First-principles data

- elementary step MoOBr₂* + * → MoOBr* + Br* on Mo(111): harmonic transition-state theory on rev-vdW-DF2 (remark: this method missed its lab check on barriers; the saddle has no imaginary mode on a rigid slab) log₁₀ of the forward rate constant kf (s⁻¹) at 200 °C 11.3, log₁₀ of the forward rate constant kf (s⁻¹) at 300 °C 11.6, log₁₀ of the forward rate constant kf (s⁻¹) at 400 °C 11.7, log10 of the backward rate constant in site⁻¹ s⁻¹ at 300 °C and unit coverages 8.6
- SiH₄* + Cl* → SiH₃* + HCl* on the Si-terminated (101̄1) surface of hexagonal MoSi₂: harmonic transition-state theory on rev-vdW-DF2 (remark: this method missed its lab check on barriers) log₁₀(k1/s⁻¹), forward step, per site with θ = 1 for each adsorbed reactant, T = 200 °C -5.5, log₁₀(k1/s⁻¹), forward step, per site with θ = 1 for each adsorbed reactant, T = 300 °C -2.4, log₁₀(k1/s⁻¹), forward step, per site with θ = 1 for each adsorbed reactant, T = 400 °C -0.3, log10 of the backward rate constant in site⁻¹ s⁻¹ at 300 °C and unit coverages 2.2
- NH₃* + I* -> NH₂* + HI* on Ir (111): harmonic transition-state theory on RPBE//rev-vdW-DF2 (remark: no saddle, and the path may rise further) log₁₀(k1/s⁻¹), forward step, per site with θ = 1 for each adsorbed reactant, T = 200 °C -12.4, log₁₀(k1/s⁻¹), forward step, per site with θ = 1 for each adsorbed reactant, T = 300 °C -7.8, log₁₀(k1/s⁻¹), forward step, per site with θ = 1 for each adsorbed reactant, T = 400 °C -4.5, log10 of the backward rate constant in site⁻¹ s⁻¹ at 300 °C and unit coverages 9.1
- CH₃C(CH)C(CH)CH₃* + O* -> CH₃C(C)C(CH)CH₃* + OH* on Ru (101̄1): harmonic transition-state theory on RPBE//rev-vdW-DF2 log₁₀(k1/s⁻¹), forward step, per site with θ = 1 for each adsorbed reactant, T = 200 °C 1.9, log₁₀(k1/s⁻¹), forward step, per site with θ = 1 for each adsorbed reactant, T = 300 °C 3.9, log₁₀(k1/s⁻¹), forward step, per site with θ = 1 for each adsorbed reactant, T = 400 °C 5.4, log10 of the backward rate constant in site⁻¹ s⁻¹ at 300 °C and unit coverages 3.0
- surface reaction SiHI₂_ads → SiI₂_ads + H_ads on NiSi(010) terminated by both Ni and Si atoms (axis convention b < a < c): harmonic transition-state theory on optB88-vdW//rev-vdW-DF2 (remark: the same calculation in rev-vdW-DF2 missed its lab check on barriers; a bond is so stretched that an adsorbate may be little more than its pieces; the barrier may be far too high, as the path may not begin at the reactant's lowest pose) log₁₀ of the forward rate constant kf (s⁻¹) at 200 °C 9.6, log₁₀ of the forward rate constant kf (s⁻¹) at 300 °C 10.2, log₁₀ of the forward rate constant kf (s⁻¹) at 400 °C 10.7
- reaction TaCp(CO)2* → TaCp(CO)* + CO* on Al-terminated Al3Ta(110): harmonic transition-state theory on RPBE//rev-vdW-DF2 log₁₀ of the forward rate constant kf (s⁻¹) at 200 °C 5.3, log₁₀ of the forward rate constant kf (s⁻¹) at 300 °C 6.6, log₁₀ of the forward rate constant kf (s⁻¹) at 400 °C 7.6, log10 of the backward rate constant in site⁻¹ s⁻¹ at 300 °C and unit coverages 8.7
- reaction Ti(C₂H₄)I₃* → TiI₃* + C₂H₄* on Al-terminated γ-TiAl(110): harmonic transition-state theory on rev-vdW-DF2 (remark: this method missed its lab check on barriers) log₁₀ of the forward rate constant kf (s⁻¹) at 200 °C 8.2, log₁₀ of the forward rate constant kf (s⁻¹) at 300 °C 9.1, log₁₀ of the forward rate constant kf (s⁻¹) at 400 °C 9.7, log10 of the backward rate constant in site⁻¹ s⁻¹ at 300 °C and unit coverages 11.4
- the reaction NbCp(CO)2* → NbCp(CO)* + CO* on Si-terminated NbSi2(10-12): harmonic transition-state theory on optB88-vdW//rev-vdW-DF2 (remark: the same calculation in rev-vdW-DF2 missed its lab check on barriers; the surface itself rearranges) log₁₀ of the forward rate constant kf (s⁻¹) at 200 °C 8.1, log₁₀ of the forward rate constant kf (s⁻¹) at 300 °C 9.0, log₁₀ of the forward rate constant kf (s⁻¹) at 400 °C 9.5, log10 of the backward rate constant in site⁻¹ s⁻¹ at 300 °C and unit coverages 3.5
- dissociation step *CF₃C(O)CO → *CF₃CO + *CO on the (211) facet of Rh: harmonic transition-state theory on rev-vdW-DF2 (remark: this method missed its lab check on barriers) log₁₀ of the forward rate constant kf (s⁻¹) at 200 °C 8.7, log₁₀ of the forward rate constant kf (s⁻¹) at 300 °C 9.5, log₁₀ of the forward rate constant kf (s⁻¹) at 400 °C 10.0, log10 of the backward rate constant in site⁻¹ s⁻¹ at 300 °C and unit coverages -1.3
- the reaction Ti(N(CH3)2)2Cl2* + SiCl3* → Ti(N(CH3)2)2Cl* + SiCl4* on Si-terminated C54-TiSi2(111): harmonic transition-state theory on rev-vdW-DF2 (remark: this method missed its lab check on barriers; further bonds break past the saddle) log₁₀(k1/s⁻¹), forward step, per site with θ = 1 for each adsorbed reactant, T = 200 °C -2.8, log₁₀(k1/s⁻¹), forward step, per site with θ = 1 for each adsorbed reactant, T = 300 °C 0.1, log₁₀(k1/s⁻¹), forward step, per site with θ = 1 for each adsorbed reactant, T = 400 °C 2.1, log10 of the backward rate constant in site⁻¹ s⁻¹ at 300 °C and unit coverages 9.8
- the reaction SiH3SiH2SiH2* → SiH3SiH2* + SiH2* on Sc/Si-terminated ScSi(010) (axes c < a < b): harmonic transition-state theory on RPBE//rev-vdW-DF2 (remark: the program warned about an electronic state) log₁₀ of the forward rate constant kf (s⁻¹) at 200 °C 4.2, log₁₀ of the forward rate constant kf (s⁻¹) at 300 °C 5.7, log₁₀ of the forward rate constant kf (s⁻¹) at 400 °C 6.8, log10 of the backward rate constant in site⁻¹ s⁻¹ at 300 °C and unit coverages 2.9
- splitting of surface-bound MoNCl₃ into surface-bound MoCl₃ and one nitrogen adatom on the (001) face of beta-Mo₂N terminated by molybdenum and nitrogen: harmonic transition-state theory on RPBE//rev-vdW-DF2 (remark: a lower path, on which other bonds change too, may exist; a much lower path may exist) log₁₀ of the forward rate constant kf (s⁻¹) at 200 °C -8.1, log₁₀ of the forward rate constant kf (s⁻¹) at 300 °C -4.3, log₁₀ of the forward rate constant kf (s⁻¹) at 400 °C -1.7, log10 of the backward rate constant in site⁻¹ s⁻¹ at 300 °C and unit coverages -0.2
- the reaction CH3CH2CO* + O* → CH3CHCO* + OH* on Co(0001): harmonic transition-state theory on optB88-vdW//rev-vdW-DF2 (remark: the same calculation in rev-vdW-DF2 missed its lab check on barriers) log₁₀(k1/s⁻¹), forward step, per site with θ = 1 for each adsorbed reactant, T = 200 °C 1.2, log₁₀(k1/s⁻¹), forward step, per site with θ = 1 for each adsorbed reactant, T = 300 °C 3.2, log₁₀(k1/s⁻¹), forward step, per site with θ = 1 for each adsorbed reactant, T = 400 °C 4.7, log10 of the backward rate constant in site⁻¹ s⁻¹ at 300 °C and unit coverages 6.3
- HCOOH* + Cl* -> HCOO* + HCl* on W (110): harmonic transition-state theory on optB88-vdW//rev-vdW-DF2 (remark: the same calculation in rev-vdW-DF2 missed its lab check on barriers; a lower path, on which other bonds change too, may exist) log₁₀(k1/s⁻¹), forward step, per site with θ = 1 for each adsorbed reactant, T = 200 °C -0.6, log₁₀(k1/s⁻¹), forward step, per site with θ = 1 for each adsorbed reactant, T = 300 °C 1.9, log₁₀(k1/s⁻¹), forward step, per site with θ = 1 for each adsorbed reactant, T = 400 °C 3.7, log10 of the backward rate constant in site⁻¹ s⁻¹ at 300 °C and unit coverages 10.4
- reaction Cu(dmap)2* + H* → Cu(dmap)* + Hdmap* on Al-terminated θ-CuAl2(001), Hdmap: 1-dimethylamino-2-propanol, dmap: 1-dimethylamino-2-propoxide: harmonic transition-state theory on rev-vdW-DF2 (remark: this method missed its lab check on barriers; an earlier saddle may be higher) log₁₀(k1/s⁻¹), forward step, per site with θ = 1 for each adsorbed reactant, T = 200 °C 0.1, log₁₀(k1/s⁻¹), forward step, per site with θ = 1 for each adsorbed reactant, T = 300 °C 2.3, log₁₀(k1/s⁻¹), forward step, per site with θ = 1 for each adsorbed reactant, T = 400 °C 3.9, log10 of the backward rate constant in site⁻¹ s⁻¹ at 300 °C and unit coverages 4.3
- RuH₂(PF₃)₂* → RuH₂(PF₃)* + PF₃* on Al-terminated RuAl(100) with 7.4 preadsorbed Al atoms/nm², in-plane cell area 1.07 nm²: harmonic transition-state theory on r2SCAN+rVV10//rev-vdW-DF2 (remark: the same calculation in rev-vdW-DF2 missed its lab check on clean surfaces' barriers) log₁₀ of the forward rate constant kf (s⁻¹) at 200 °C 2.3, log₁₀ of the forward rate constant kf (s⁻¹) at 300 °C 4.2, log₁₀ of the forward rate constant kf (s⁻¹) at 400 °C 5.6, log10 of the backward rate constant in site⁻¹ s⁻¹ at 300 °C and unit coverages 5.2
- elementary step cyclo[C(O)CCHCHCHCHCHCH]* + O* -> cyclo[C(O)CCCHCHCHCHCH]* + OH* on the Cu(111) surface: harmonic transition-state theory on r2SCAN+rVV10//rev-vdW-DF2 (remark: the same calculation in rev-vdW-DF2 missed its lab check on barriers) log₁₀(k1/s⁻¹), forward step, per site with θ = 1 for each adsorbed reactant, T = 200 °C 0.7, log₁₀(k1/s⁻¹), forward step, per site with θ = 1 for each adsorbed reactant, T = 300 °C 3.0, log₁₀(k1/s⁻¹), forward step, per site with θ = 1 for each adsorbed reactant, T = 400 °C 4.7, log10 of the backward rate constant in site⁻¹ s⁻¹ at 300 °C and unit coverages 2.4